amorphous In-Ga-Zn oxide (In:Ga:Zn = 3:1:1), In atom (with a share of the trapped electrons; neighbours O at 2.14, 2.15, 2.16 and 2.25 Å; nearest metal Zn at 2.55 Å; 2.93 Å from the defect) at interstitial H (charge -1; as a hydroxyl; nearest metals Ga at 2.5 Å, In at 2.7 Å, Ga at 2.7 Å, In at 2.9 Å and Ga at 3.1 Å) / LAK on r2SCAN geometries (remark: such values missed their lab check, which had only other elements; a learned potential made the glass; it may ionize in a larger cell; metals trap two of the electrons, and in HSE06 such forms are almost never as stable as charge +1; includes a lasting rearrangement of the glass) / C_Q(¹¹⁵In): -132 MHz / asymmetry η_Q of the quadrupole coupling tensor: 0.15
amorphous In-Ga-Zn-O (In:Ga:Zn = 3:2:1), In atom (bonded to 6 O; 2.97 Å from the defect) at interstitial H (charge -1; as H on metal; nearest metals In at 1.8 Å, In at 1.9 Å, In at 2.7 Å, In at 3.0 Å and Zn at 3.2 Å) / DFT-r2SCAN (remark: such values missed their lab check, which had only other elements; a learned potential made the glass; usually not the lowest form at this charge) / C_Q(¹¹⁵In): 197 MHz / asymmetry η_Q of the quadrupole coupling tensor: 0.27
In-Zn-O in the amorphous phase (In:Zn at. ratio 1:3), In atom (bonded to 6 O; 3.05 Å from the defect) at interstitial H (charge -1; as a hydroxyl; nearest metals In at 2.4 Å, In at 2.5 Å, Zn at 2.6 Å, Zn at 2.8 Å and In at 3.0 Å) / LAK on r2SCAN geometries (remark: such values missed their lab check, which had only other elements; a learned potential made the glass; it may ionize in a larger cell; metals trap two of the electrons, and in HSE06 such forms are almost never as stable as charge +1) / C_Q(¹¹⁵In): 202 MHz
amorphous In-Ga-Zn-O (In:Ga:Zn = 10:1:1), In atom (bonded to 6 O at 2.13 to 2.24 Å), undefected host, quenched structure no. 5 / DFT-r2SCAN (remark: such values missed their lab check, which had only other elements; a learned potential made the glass) / C_Q(¹¹⁵In): 97 MHz / asymmetry η_Q of the quadrupole coupling tensor: 0.76
amorphous In-Ga-Zn-O (In:Ga:Zn = 4:1:1), In atom (bonded to 5 O; 3.75 Å from the defect) at an O vacancy (charge 0; the missing O was bonded to 4 In; nearest metals In at 2.0 Å, In at 2.1 Å, In at 2.5 Å, In at 2.7 Å and Ga at 3.4 Å) / HSE06 on r2SCAN geometries (remark: such values missed their lab check, which had only other elements; a learned potential made the glass) / C_Q(¹¹⁵In): -244 MHz
In-Ga-O in the amorphous phase (In:Ga at. ratio 1:1), In atom (with a share of the trapped electrons; neighbours O at 2.17, 2.18, 2.19 and 2.30 Å; nearest metal In at 2.87 Å; 2.07 Å from the defect) at an O vacancy holding one H (charge -1; as H on metal; the missing O was bonded to 4 In; nearest metals In at 2.0 Å, In at 2.1 Å, In at 2.3 Å, In at 2.4 Å and In at 3.8 Å) / LAK on r2SCAN geometries (remark: such values missed their lab check, which had only other elements; a learned potential made the glass; it may ionize in a larger cell; metals trap two of the electrons, and in HSE06 such forms are almost never as stable as charge +1) / C_Q(¹¹⁵In): 347 MHz / asymmetry η_Q of the quadrupole coupling tensor: 0.62
amorphous In-Zn oxide (In:Zn = 2:1), In atom (bonded to 5 O and 1 H; to 5 O without the defect; 1.92 Å from the defect) at interstitial H (charge -1; as H on metal; nearest metals In at 1.8 Å, In at 1.9 Å, Zn at 2.9 Å, In at 3.0 Å and In at 3.2 Å) / HSE06 on r2SCAN geometries (remark: such values missed their lab check, which had only other elements; a learned potential made the glass; usually not the lowest form at this charge) / C_Q(¹¹⁵In): -120 MHz
In-Zn-O in the amorphous phase (In:Zn at. ratio 5:1), In atom (bonded to 6 O; 3.04 Å from the defect) at interstitial H (charge +1; as a hydroxyl; nearest metals Zn at 2.4 Å, In at 2.6 Å, In at 2.7 Å, In at 3.0 Å and In at 3.1 Å) / LAK on r2SCAN geometries (remark: such values missed their lab check, which had only other elements; a learned potential made the glass) / C_Q(¹¹⁵In): 136 MHz
In-Ga-O in the amorphous phase (In:Ga at. ratio 3:1), In atom (bonded to 5 O at 2.09 to 2.19 Å), undefected host, quenched structure no. 7 / DFT-r2SCAN (remark: such values missed their lab check, which had only other elements; a learned potential made the glass) / C_Q(¹¹⁵In): 196 MHz / asymmetry η_Q of the quadrupole coupling tensor: 0.79
In-Ga-O in the amorphous phase (In:Ga at. ratio 2:1), In atom (with a share of the trapped electrons; neighbours O at 2.10, 2.13, 2.17 and 2.24 Å; nearest metal In at 2.99 Å; 2.02 Å from the defect) at an O vacancy (charge 0; the missing O was bonded to 3 In; nearest metals In at 1.7 Å, In at 2.0 Å, In at 2.2 Å, In at 3.2 Å and In at 3.3 Å) / LAK on r2SCAN geometries (remark: such values missed their lab check, which had only other elements; a learned potential made the glass; the sign means little, as η is near 1) / C_Q(¹¹⁵In): -106 MHz / asymmetry η_Q of the quadrupole coupling tensor: 0.92
In-Ga-O in the amorphous phase (In:Ga at. ratio 1:2), In atom (with a share of the trapped electrons; neighbours O at 2.15, 2.21, 2.22 and 2.33 Å; nearest metal Ga at 2.58 Å; 1.54 Å from the defect) at an O vacancy with one H 3.6 Å away (charge -1; as H on metal; the missing O was bonded to 1 In and 2 Ga; the metals nearest to the vacant site are In at 1.5 Å, Ga at 1.7 Å, In at 2.5 Å, Ga at 3.0 Å and Ga at 3.3 Å) / HSE06 on r2SCAN geometries (remark: such values missed their lab check, which had only other elements; a learned potential made the glass; metals trap two of the electrons, and in HSE06 such forms are almost never as stable as charge +1; the sign means little, as η is near 1) / C_Q(¹¹⁵In): -312 MHz / asymmetry η_Q of the quadrupole coupling tensor: 0.91
amorphous In-Ga-Zn oxide (In:Ga:Zn = 1:1:2), In atom (bonded to 6 O; 3.54 Å from the defect) at interstitial H (charge -1; as H on metal; nearest metals Zn at 1.6 Å, Zn at 1.9 Å, Ga at 2.5 Å, Zn at 2.6 Å and Ga at 3.0 Å) / DFT-r2SCAN (remark: such values missed their lab check, which had only other elements; a learned potential made the glass; usually not the lowest form at this charge) / C_Q(¹¹⁵In): -155 MHz / asymmetry η_Q of the quadrupole coupling tensor: 0.62